Computed values

We ran DFT (r2SCAN) on BiSc₂As (space group R3̄m) and found that its states at Fermi level with spin-orbit coupling is 0.21 per eV per atom.
When La₆As₂TeS₃ (space group C2/m) is calculated with r2SCAN+rVV10, the calculated band gap with spin-orbit coupling is 0.00 eV.
We ran DFT (r2SCAN) on TaMnB3 (space group Cmcm) and found that its largest spin moment within a sphere is 2.25 μB.
We ran hybrid DFT (HSE06) on AmNa₅O₆ (space group C2/m) and found that its calculated band gap is 3.73 eV.
When Cs2GeOSeS (space group C2/m) is calculated with r2SCAN+rVV10, the nearest neighbours (Ge–O) is 1.84 Å, the nearest neighbours (Ge–S) is 2.15 Å, the nearest neighbours (Ge–Se) is 2.29 Å, the nearest neighbours (Cs–O) is 3.33 Å and the nearest neighbours (Cs–S) is 3.43 Å.
We ran DFT (r2SCAN) on AgIr₃Y₄ (space group P4/mmm) and found that its mean Bader charge (Y) is 1.68 e, its mean Bader charge (Ir) is -1.90 e and its mean Bader charge (Ag) is -1.01 e.
We ran DFT (r2SCAN) on Nb3MnB7 (space group Cmcm) and found that its volume is 9.1 Å³ per atom.
When MnAsO₄ (space group P2₁/c) is calculated with r2SCAN+U, the effective density of valence states at 300 K is 1.7e+20 per cm³, the distance to the next valence band of its spin is 0.00 eV and the distance to the valence top of the other spin is 0.96 eV.